PBEsol+DMFT at 600 K with a fixed double counting predicts that Mn₃Os₅ in Cmmm, No. 65 (double counting: fixed, bands: pbesol, kelvin: 600) has a magnetic ions' share of the states at the poorer edge of the gap by DMFT, taken as 0 if there is no gap or a wide band sets it of 0.00 %. DFT-r2SCAN predicts that MgGa2SiN4 in I-42m has an energy of formation of -0.98 eV/atom. DFT-r2SCAN predicts that YCuAl in P6̄2m, No. 189 has a bulk modulus of 88 GPa. DFT-r2SCAN gives ZnBe₃Se₄ in I4̄2m, No. 121 a density of 4.59 g/cm³, an energy above competing phases of 15 meV/atom and a cohesive energy of 3.77 eV/atom. DFT-r2SCAN gives Ba₃ZnO₄ in Pnma, No. 62 a density of 6.31 g/cm³, an energy above competing phases of 86 meV/atom and a cohesive energy of 4.80 eV/atom. r2SCAN+DMFT at 600 K with a fixed double counting predicts that Ti₃Mo₃B₄ in Amm2, No. 38 (double counting: fixed, bands: r2scan, kelvin: 600) has a magnetic ions' share of the states at the poorer edge of the gap by DMFT, taken as 0 if there is no gap or a wide band sets it of 0.00 %. the RPA on the volume (on r2SCAN's orbitals) gives GaTiTaO₆ in P4₂nm, No. 102 a volume by the RPA of 10.68 Å³ per atom. r2SCAN+U predicts that MnTi₃V₂(PO₄)₆ in R3, No. 146 has a shear modulus of 61 GPa and a Young's modulus of 158 GPa. DFT-r2SCAN predicts that V5S8 in C2/m has an energy of formation of -1.20 eV/atom. r2SCAN+U+rVV10 predicts that alpha-MnMoO₄ has a largest atomic moment of 4.15 μB, a magnetisation of 0.00 T and a lead of parallel spins over the best other order of -5 meV per magnetic atom. DFT-HSE06 gives BaCa₂P₂ in P3̄m1, No. 164 a computed least direct gap of 2.25 eV. DFT-HSE06 gives Cd4OS3 in Pmn21 a computed least direct gap of 1.79 eV. DFT-r2SCAN predicts that the (130) surface of BaCu4S4 in I4/m has a work function of 4.99 eV. r2SCANh gives Ti₂VO₄ in C2/m, No. 12 a computed least direct gap of 1.62 eV, a density of 4.56 g/cm³ and an energy above competing phases of 28 meV/atom. DFT-r2SCAN predicts that NaBeAsO₄ in I4̄, No. 82 has a computed least direct gap of 5.52 eV. DFT-r2SCAN gives Ga₄SiO₈ in C2/m, No. 12 an energy of formation of -2.24 eV/atom. DFT-HSE06 predicts that CaZn(CO₃)₂ in R3̄, No. 148 has a computed least direct gap of 7.14 eV. r2SCAN+DMFT on the frontier bands at 600 K with U = 2.2 eV and J = 0.43 eV, paramagnetic predicts that KCrS₂ in R3̄m, No. 166 (u: 2.2, j: 0.43, bands: r2scan, kelvin: 600) has a paramagnet's gap by DMFT on the frontier bands of 2.3 eV and a paramagnet's lasting local moment along one axis by DMFT on the frontier bands of 3 μB. r2SCAN+U gives Ag₅Cr₂F₁₂ in P1̄, No. 2 a net moment of 0.26 μB/atom. DFT-r2SCAN predicts that AlTiTaO6 in Pc has an energy of formation of -3.24 eV/atom. DFT-r2SCAN predicts that the (104) surface of Sc4AuAl3 in P4/mmm has a surface energy of 1.23 J/m2. r2SCAN+rVV10 gives Cs4SrSn3Se9 in R3 a bulk modulus of 20 GPa. DFT-r2SCAN predicts that Mg₂BN₂Cl in C2/c, No. 15 has a bulk modulus of 74 GPa. DFT-r2SCAN predicts that Lu₂Ru in I4/mcm, No. 140 has a net moment of 0.00 μB/atom.